With DFT (PBEsol), we obtain for Nb₂CSn MAX phase (P6₃/mmc) an electronic density of states near the Fermi level (within about 0.4 eV) of 0.476 states/eV per atom.
With DFT (r2SCAN), we obtain for a Bi_Ge center (9-fold site) in tetragonal Nb₅Ge₃ (8.33% Bi) an electronic density of states near the Fermi level (within about 0.4 eV) of 0.441 states/eV per atom.
With DFT (r2SCAN), we obtain for a neutral P vacancy in GaAlNP (R3m) (52-atom cell) an electronic density of states near the Fermi level (within about 0.4 eV) of 0.087 states/eV per atom.
Calculations on a Si_As center in famatinite-type Cu₃AsSe₄ (1 in 4) with DFT (PBEsol) yield an electronic density of states near the Fermi level (within about 0.4 eV) of 0.451 states/eV per atom.
Calculations on a neutral V_La center in rock salt lanthanum antimonide (Fm3̄m) (32-atom cell) with r²SCAN+rVV10 yield an electronic density of states near the Fermi level (within about 0.4 eV) of 0.340 states/eV per atom.
Calculations on Zr substituting for Hf in HfCoSi (F-43m) (1 in 8) with DFT (PBEsol) (remark: doubtful) yield an electronic density of states near the Fermi level (within about 0.4 eV) of 1.075 states/eV per atom and a spin polarization near the Fermi level of -22.67 %.
Calculations on an As_Se center (site 4 of 4) in NbWS₂Se₂ (Pm) (25% As) with PBE+D3(BJ) yield an electronic density of states near the Fermi level (within about 0.4 eV) of 0.575 states/eV per atom.
With DFT (PBE), we obtain for a Cl_Se center (site 2 of 4) in TaMoSe₄ (P3̄m1) (1 in 24) an electronic density of states near the Fermi level (within about 0.4 eV) of 0.311 states/eV per atom.